| Compound | Symmetry | System | Theory | Remark | Result |
|---|---|---|---|---|---|
| TlBiSeTe(11-20) surface | #160 | 8.7 Å film | HSEsol | - | ionization potential (IP) 4.90 eV |
| L11 PtAg(11-20) surface | - | 9.7 Å film | GGA-PBE | doubtful | N(E) within ~0.2 eV of EF 0.475 states/eV per atom |
| Si2GeSn | Pmm2 | neutral Ge vacancy, 32-atom cell | GGA-PBEsol | - | average outward breathing displacement of the defect's nearest neighbours -0.291 Å; maximum host-atom displacement 0.514 Å |
| ordered Hf0.5Zr0.5O2(100) surface | #4 | 5.0 Å film | GGA-PBEsol | - | theoretical bandgap 3.49 eV |